Computed values

PET-MAD-S 1.6 (machine-learned potential) run on Sr₄Bi₃ [No. 220], under uniaxial strain of -1.2% in the [111] direction finished: elastic strain energy = 0.497 meV atom⁻¹, uniaxial stress (tension positive) = -0.340 GPa
DFT-LDA run on moly disulfide, isolated sheet, biaxial in-plane strain ε = +3.6% finished: elastic strain energy = 39.43 meV atom⁻¹, mean in-plane stress (σxx + σyy)/2 (negative in compression) = 5.796 N/m
DFT (PBE) run on B3 zinc monoxide, +2% biaxial (111) strain at constant perpendicular cell length (remark: doubtful) finished: elastic strain energy = 7.184 meV atom⁻¹
MACE-MPA-0 (machine-learned potential) run on Fe5CoPtNi [P4/mmm], +0.8% uniaxial strain along [010] finished: elastic strain energy = 0.212 meV atom⁻¹, uniaxial stress (tension positive) = 0.695 GPa